* LaVO4 (space group I41/amd), temperature: 300: Boltzmann equation in PET-MAD, on a structure that the potential relaxed and DFT didn't share of the lattice thermal conductivity that is tunnelling between modes at 300 K by the Boltzmann equation in a learned potential 4.48 %, share of the heat-carrying phonons' scattering that is by four-phonon collisions at 300 K by the Boltzmann equation in a learned potential 12.1 %, free path beyond which half of the heat is carried at 300 K by the Boltzmann equation in a learned potential 29.8 nm, lattice thermal conductivity along a at 300 K by the Boltzmann equation in a learned potential 5.78 W/(m K), lattice thermal conductivity along b at 300 K by the Boltzmann equation in a learned potential 5.78 W/(m K), lattice thermal conductivity along c at 300 K by the Boltzmann equation in a learned potential 10.22 W/(m K)
* trigonal ScY2N3 (space group P-3m1, #164), temperature: 300: Boltzmann equation in PET-MAD, on a structure that the potential relaxed and DFT didn't share of the lattice thermal conductivity that is tunnelling between modes at 300 K by the Boltzmann equation in a learned potential 4.05 %, share of the heat-carrying phonons' scattering that is by four-phonon collisions at 300 K by the Boltzmann equation in a learned potential 7.2 %, free path beyond which half of the heat is carried at 300 K by the Boltzmann equation in a learned potential 25.9 nm, lattice thermal conductivity along a at 300 K by the Boltzmann equation in a learned potential 10.25 W/(m K), lattice thermal conductivity along b at 300 K by the Boltzmann equation in a learned potential 10.25 W/(m K), lattice thermal conductivity along c at 300 K by the Boltzmann equation in a learned potential 10.83 W/(m K)
* monoclinic FeMgF4 (space group P21/m, #11), temperature: 300: Boltzmann equation in PET-OMat, on a structure that the potential relaxed and DFT didn't share of the lattice thermal conductivity that is tunnelling between modes at 300 K by the Boltzmann equation in a learned potential 8.86 %, share of the heat-carrying phonons' scattering that is by four-phonon collisions at 300 K by the Boltzmann equation in a learned potential 9.5 %, free path beyond which half of the heat is carried at 300 K by the Boltzmann equation in a learned potential 14.2 nm, lattice thermal conductivity along a at 300 K by the Boltzmann equation in a learned potential 3.69 W/(m K), lattice thermal conductivity along b at 300 K by the Boltzmann equation in a learned potential 10.14 W/(m K), lattice thermal conductivity along c at 300 K by the Boltzmann equation in a learned potential 4.20 W/(m K)
* MgCr2O4 (space group Fd-3m), temperature: 300: Boltzmann equation in PET-OMat, on a structure that the potential relaxed and DFT didn't share of the lattice thermal conductivity that is tunnelling between modes at 300 K by the Boltzmann equation in a learned potential 1.31 %, share of the heat-carrying phonons' scattering that is by four-phonon collisions at 300 K by the Boltzmann equation in a learned potential 2.2 %, free path beyond which half of the heat is carried at 300 K by the Boltzmann equation in a learned potential 173.9 nm, lattice thermal conductivity along a at 300 K by the Boltzmann equation in a learned potential 51.56 W/(m K), lattice thermal conductivity along b at 300 K by the Boltzmann equation in a learned potential 51.56 W/(m K), lattice thermal conductivity along c at 300 K by the Boltzmann equation in a learned potential 51.56 W/(m K)
* CuPd3O4 (space group C2), temperature: 300: Boltzmann equation in PET-OMat, on a structure that the potential relaxed and DFT didn't share of the lattice thermal conductivity that is tunnelling between modes at 300 K by the Boltzmann equation in a learned potential 1.31 %, share of the heat-carrying phonons' scattering that is by four-phonon collisions at 300 K by the Boltzmann equation in a learned potential 10.0 %, free path beyond which half of the heat is carried at 300 K by the Boltzmann equation in a learned potential 115.7 nm, lattice thermal conductivity along a at 300 K by the Boltzmann equation in a learned potential 33.33 W/(m K), lattice thermal conductivity along b at 300 K by the Boltzmann equation in a learned potential 28.91 W/(m K), lattice thermal conductivity along c at 300 K by the Boltzmann equation in a learned potential 27.64 W/(m K)
* tetragonal BeMg3Se4 (space group I-42m, #121), temperature: 300: Boltzmann equation in PET-MAD, on a structure that the potential relaxed and DFT didn't share of the lattice thermal conductivity that is tunnelling between modes at 300 K by the Boltzmann equation in a learned potential 0.55 %, share of the heat-carrying phonons' scattering that is by four-phonon collisions at 300 K by the Boltzmann equation in a learned potential 11.3 %, free path beyond which half of the heat is carried at 300 K by the Boltzmann equation in a learned potential 167.2 nm, lattice thermal conductivity along a at 300 K by the Boltzmann equation in a learned potential 20.99 W/(m K), lattice thermal conductivity along b at 300 K by the Boltzmann equation in a learned potential 20.99 W/(m K), lattice thermal conductivity along c at 300 K by the Boltzmann equation in a learned potential 19.11 W/(m K)
* monoclinic PtNiMgBaO6 (space group C2/m, #12), temperature: 300: Boltzmann equation in PET-MAD, on a structure that the potential relaxed and DFT didn't share of the lattice thermal conductivity that is tunnelling between modes at 300 K by the Boltzmann equation in a learned potential 3.49 %, share of the heat-carrying phonons' scattering that is by four-phonon collisions at 300 K by the Boltzmann equation in a learned potential 4.1 %, free path beyond which half of the heat is carried at 300 K by the Boltzmann equation in a learned potential 19.7 nm, lattice thermal conductivity along a at 300 K by the Boltzmann equation in a learned potential 11.15 W/(m K), lattice thermal conductivity along b at 300 K by the Boltzmann equation in a learned potential 10.54 W/(m K), lattice thermal conductivity along c at 300 K by the Boltzmann equation in a learned potential 3.21 W/(m K)
* tetragonal ordered Hg0.5Zn0.5As2 (space group P41, #76), temperature: 300: Boltzmann equation in PET-MAD, on a structure that the potential relaxed and DFT didn't share of the lattice thermal conductivity that is tunnelling between modes at 300 K by the Boltzmann equation in a learned potential 4.72 %, share of the heat-carrying phonons' scattering that is by four-phonon collisions at 300 K by the Boltzmann equation in a learned potential 9.3 %, free path beyond which half of the heat is carried at 300 K by the Boltzmann equation in a learned potential 110.5 nm, lattice thermal conductivity along a at 300 K by the Boltzmann equation in a learned potential 2.15 W/(m K), lattice thermal conductivity along b at 300 K by the Boltzmann equation in a learned potential 2.15 W/(m K), lattice thermal conductivity along c at 300 K by the Boltzmann equation in a learned potential 2.20 W/(m K)
* tetragonal CuAgB2Se4 (space group I-4, #82), temperature: 300: Boltzmann equation in PET-MAD, on a structure that the potential relaxed and DFT didn't share of the lattice thermal conductivity that is tunnelling between modes at 300 K by the Boltzmann equation in a learned potential 9.72 %, share of the heat-carrying phonons' scattering that is by four-phonon collisions at 300 K by the Boltzmann equation in a learned potential 9.9 %, free path beyond which half of the heat is carried at 300 K by the Boltzmann equation in a learned potential 18.6 nm, lattice thermal conductivity along a at 300 K by the Boltzmann equation in a learned potential 1.93 W/(m K), lattice thermal conductivity along b at 300 K by the Boltzmann equation in a learned potential 1.93 W/(m K), lattice thermal conductivity along c at 300 K by the Boltzmann equation in a learned potential 1.97 W/(m K)
* TlCuThTe3 (space group Cmcm), temperature: 300: Boltzmann equation in PET-MAD, on a structure that the potential relaxed and DFT didn't share of the lattice thermal conductivity that is tunnelling between modes at 300 K by the Boltzmann equation in a learned potential 8.25 %, share of the heat-carrying phonons' scattering that is by four-phonon collisions at 300 K by the Boltzmann equation in a learned potential 17.4 %, free path beyond which half of the heat is carried at 300 K by the Boltzmann equation in a learned potential 12.3 nm, lattice thermal conductivity along a at 300 K by the Boltzmann equation in a learned potential 1.20 W/(m K), lattice thermal conductivity along b at 300 K by the Boltzmann equation in a learned potential 0.33 W/(m K), lattice thermal conductivity along c at 300 K by the Boltzmann equation in a learned potential 0.93 W/(m K)
* cubic Bi12Sn7Sr12K4 (space group P-43n, #218), temperature: 300: Boltzmann equation in PET-MAD, on a structure that the potential relaxed and DFT didn't share of the lattice thermal conductivity that is tunnelling between modes at 300 K by the Boltzmann equation in a learned potential 53.76 %, share of the heat-carrying phonons' scattering that is by four-phonon collisions at 300 K by the Boltzmann equation in a learned potential 10.0 %, free path beyond which half of the heat is carried at 300 K by the Boltzmann equation in a learned potential 15.4 nm, lattice thermal conductivity along a at 300 K by the Boltzmann equation in a learned potential 0.23 W/(m K), lattice thermal conductivity along b at 300 K by the Boltzmann equation in a learned potential 0.23 W/(m K), lattice thermal conductivity along c at 300 K by the Boltzmann equation in a learned potential 0.23 W/(m K)
* tetragonal AlBe2LiS4 (space group I-4, #82), temperature: 300: Boltzmann equation in PET-MAD, on a structure that the potential relaxed and DFT didn't share of the lattice thermal conductivity that is tunnelling between modes at 300 K by the Boltzmann equation in a learned potential 0.25 %, share of the heat-carrying phonons' scattering that is by four-phonon collisions at 300 K by the Boltzmann equation in a learned potential 6.0 %, free path beyond which half of the heat is carried at 300 K by the Boltzmann equation in a learned potential 131.4 nm, lattice thermal conductivity along a at 300 K by the Boltzmann equation in a learned potential 39.73 W/(m K), lattice thermal conductivity along b at 300 K by the Boltzmann equation in a learned potential 39.73 W/(m K), lattice thermal conductivity along c at 300 K by the Boltzmann equation in a learned potential 33.59 W/(m K)
* AlW2O2F9 (space group P4/m), temperature: 300: Boltzmann equation in PET-MAD, on a structure that the potential relaxed and DFT didn't share of the lattice thermal conductivity that is tunnelling between modes at 300 K by the Boltzmann equation in a learned potential 16.96 %, share of the heat-carrying phonons' scattering that is by four-phonon collisions at 300 K by the Boltzmann equation in a learned potential 17.6 %, free path beyond which half of the heat is carried at 300 K by the Boltzmann equation in a learned potential 3.1 nm, lattice thermal conductivity along a at 300 K by the Boltzmann equation in a learned potential 1.66 W/(m K), lattice thermal conductivity along b at 300 K by the Boltzmann equation in a learned potential 1.66 W/(m K), lattice thermal conductivity along c at 300 K by the Boltzmann equation in a learned potential 4.49 W/(m K)
* K2Sr6Cd7Ge39 (space group R3), temperature: 300: Boltzmann equation in PET-MAD, on a structure that the potential relaxed and DFT didn't share of the lattice thermal conductivity that is tunnelling between modes at 300 K by the Boltzmann equation in a learned potential 72.84 %, share of the heat-carrying phonons' scattering that is by four-phonon collisions at 300 K by the Boltzmann equation in a learned potential 15.4 %, free path beyond which half of the heat is carried at 300 K by the Boltzmann equation in a learned potential 1.8 nm, lattice thermal conductivity along a at 300 K by the Boltzmann equation in a learned potential 0.32 W/(m K), lattice thermal conductivity along b at 300 K by the Boltzmann equation in a learned potential 0.32 W/(m K), lattice thermal conductivity along c at 300 K by the Boltzmann equation in a learned potential 0.32 W/(m K)
* orthorhombic PtPdS2 (space group Pmmm, #47), temperature: 300: Boltzmann equation in PET-MAD, on a structure that the potential relaxed and DFT didn't share of the lattice thermal conductivity that is tunnelling between modes at 300 K by the Boltzmann equation in a learned potential 0.07 %, share of the heat-carrying phonons' scattering that is by four-phonon collisions at 300 K by the Boltzmann equation in a learned potential 8.1 %, free path beyond which half of the heat is carried at 300 K by the Boltzmann equation in a learned potential 129.8 nm, lattice thermal conductivity along a at 300 K by the Boltzmann equation in a learned potential 38.91 W/(m K), lattice thermal conductivity along b at 300 K by the Boltzmann equation in a learned potential 54.23 W/(m K), lattice thermal conductivity along c at 300 K by the Boltzmann equation in a learned potential 35.28 W/(m K)
* tetragonal MgGeN2 (space group P-4m2, #115), temperature: 300: Boltzmann equation in PET-MAD, on a structure that the potential relaxed and DFT didn't share of the lattice thermal conductivity that is tunnelling between modes at 300 K by the Boltzmann equation in a learned potential 0.00 %, share of the heat-carrying phonons' scattering that is by four-phonon collisions at 300 K by the Boltzmann equation in a learned potential 2.0 %, free path beyond which half of the heat is carried at 300 K by the Boltzmann equation in a learned potential 180.0 nm, lattice thermal conductivity along a at 300 K by the Boltzmann equation in a learned potential 113.36 W/(m K), lattice thermal conductivity along b at 300 K by the Boltzmann equation in a learned potential 113.36 W/(m K), lattice thermal conductivity along c at 300 K by the Boltzmann equation in a learned potential 82.03 W/(m K)